DFT results

Task: estimate the DFT (r2SCAN) result for a (110)-oriented surface of Zr5Te4 (space group I4/m, No. 87) (terminated by Te over Zr).
Answer: surface energy per unit area 0.49 J/m^2

Q: What does hybrid DFT (HSE06) give for Ca migration by the interstitial mechanism in Y2O3 (space group Ia-3) (bixbyite, charge +2)?
A: The migration barrier for 3D percolation is 1.60 eV.

Q: What does DFT (r2SCAN) give for a neutral vacant As site in Ba2Zn2As2O (space group P6_3/mmc, No. 194) (As-rich)?
A: The unrelaxed defect formation energy is 3.68 eV.

Task: estimate the r2SCAN+U result for a (100)-oriented surface of melilite Sr2CoGe2O7 (terminated by a half-occupied layer of CoO over O, from the bulk band edges).
Answer: E_vac − E_CBM 2.50 eV

Q: What does hybrid DFT (HSE06) give for a vacant I site in scandium triiodide (ScI3) (space group R-3, No. 148)?
A: The (1+/0) level relative to the valence band maximum is 2.49 eV, the (1+/0) level's depth below the conduction band minimum is 0.56 eV, the (0/1-) level relative to the valence band maximum is 2.67 eV and the (0/1-) level's depth below the conduction band minimum is 0.38 eV.

Task: estimate the DFT (r2SCAN) result for a small hole polaron in Ba2Cu2Cd2S5 (space group C2/m, No. 12) (remark: no self-trapped carrier was found).
Answer: self-trapping energy EST 0.00 eV

Q: What does r2SCAN with HSE06 band edges give for a Cl-for-O substitution in Na2PdP2O7 (space group C2/c, No. 15) (site 8f at 0.19 0.48 0.39, in the growth that favours it most) (remark: further charges may be stable)?
A: The E_f(q = +1, EF = E_VBM) is 1.07 eV and the E_f(q = 0, EF = E_VBM) is 3.23 eV.

Q: What does DFT (r2SCAN) give for the (100) surface of Ba4AgAuO6 (space group Cmcm) (ending in O over O and 2 Ba)?
A: The empty surface state depth below EC is 0.11 eV and the direction-averaged surface stress (tensile positive) is 1.8 N/m.

Task: estimate the r2SCAN with HSE06 band edges result for a P-for-Si substitution in orthorhombic distrontium silicide (space group Pnma, No. 62) (in the growth that favours it most) (remark: further charges may be stable).
Answer: E_f(q = +1, EF = E_VBM) -0.48 eV and E_f(q = 0, EF = E_VBM) 0.33 eV

Q: What does DFT (r2SCAN) give for a (100)-oriented surface of strontium magnesium tetrafluoride (SrMgF4) (space group Cmc2_1, No. 36) (terminated by SrMgF4 over SrMgF4, from the bulk band edges)?
A: The E_vac − E_CBM is 0.13 eV.

Q: What does r2SCAN with HSE06 band edges give for N on O's site in MgSeO3 (space group Pnma) (site 4c at 0.07 0.25 0.82)?
A: The ZPL of the conduction-band-to-defect transition (initial charge state 0) is 3.40 eV, the dFC (electron capture, initial charge state 0) is 0.83 eV, the avg. phonon energy (e⁻ capture at q = 0) is 70 meV, the lower limit on the Huang–Rhys factor for electron capture by a center of charge 0 is 11.9, the classical NMP barrier (e⁻ capture, initial charge state 0) is 1.99 eV and the emission peak energy for radiative electron capture in charge state 0 is 2.57 eV.

Q: What does DFT (r2SCAN) give for an O-for-N substitution neighboring a C-for-Si substitution in beta-trisilicon tetranitride?
A: The (1+/0) level relative to the valence band maximum is 2.58 eV, the (0/1-) level relative to the valence band maximum is 3.31 eV and the (1-/2-) level relative to the valence band maximum is 3.86 eV.